DFT results

| formula | symmetry | theory | net magnetic moment [μB/atom] |
|---|---|---|---|
| AgSiTe$_{3}$ | P$\bar{3}$1m | r2SCAN+D4 | 0.0 |
| titanium triselenide | P2$_{1}$/m | r2SCAN+rVV10 | 0.0 |
| Cu2NiSnO4 | P2/m | r2SCAN+U | 0.0 |
| Bi4Ti3O12 | Pc | r²SCAN | 0.0 |
| AlAs$_{4}$GaGeHg | P222 | r²SCAN | 0.0 |
| CdRh$_{4}$Y | F$\bar{4}$3m | r²SCAN | 0.0 |
| Au$_{3}$Te$_{4}$V | P$\bar{4}$3m | r2SCAN+rVV10 | 0.0 |
| OTl | R$\bar{3}$m | r²SCAN | 0.0 |
| cuprous oxide | Fd$\bar{3}$m | r2SCAN+U | 0.0 |
| Bi6CdTe4 | P-3m1 | r2SCAN+rVV10 | 0.0 |
| corundum-type Co$_{4}$Nb$_{2}$O$_{9}$ | - | r2SCAN+U | 0.0 |
| Ru4ZnSi3 | P4/nbm | r²SCAN | 0.0 |
| HgTe$_{8}$Zn$_{7}$ | F$\bar{4}$3m | HSE06 | 0.0 |
| BaBi | P$\bar{6}$2m | r2SCAN+rVV10 | 0.0 |
| Y3BiOF10 | Pm | r²SCAN | 0.0 |
| B$_{2}$In$_{2}$Mg$_{3}$ | P$\bar{6}$m2 | r²SCAN | 0.0 |